DFT results

[PBEsol] Ti6NbGa (No. 38): ΔH_f = -0.10 eV per atom
[r²SCAN] ZnGa2TiO6 (No. 8), NM calculation: ΔH_f = -2.36 eV per atom